DFT results

According to LAK on r2SCAN geometries, P42/mnm SnO2 with [Mo_Sn] = 1.1×10²¹ cm⁻³ (4.17% of Sn sites) (periodic array of neutral dopants, at the undoped r2SCAN lattice, no spin-orbit coupling) (remark: not checked against measurements) has a total magnetic moment per dopant of 2 Bohr magnetons, a local magnetization on Mo of 1.70 Bohr magnetons and a moment carried by the atoms neighbouring molybdenum of 0.03 Bohr magnetons.